Calculated properties

r2SCAN molecular dynamics gives one impact of a neutral 50 eV Ar atom on monoclinic HfO2(-111) after fluorination to a coverage of 18.3 F/nm² (incident along the normal, aimed at a point 0.1 Å from the middle of the widest gap between the top atoms, on a line that passes 1.73 Å from F 1.0 Å above the top and 1.85 Å from F 0.3 Å above the top, slab at 0 K) (remark: not checked against measurements; a longer run might end differently; one trajectory, not a mean) a number of the slab's bonds left broken (between the atoms that remain, after relaxing) of 0.00.

r2SCAN molecular dynamics predicts that one impact of a neutral 8 eV He atom on bare (100) face of W (incident along the normal, on a line that passes 0.90 Å from W at the top and 1.31 Å from W 1.5 Å below the top, slab at 0 K) (remark: not checked against measurements; one trajectory, not a mean) has a number of the slab's bonds left broken of 0.00.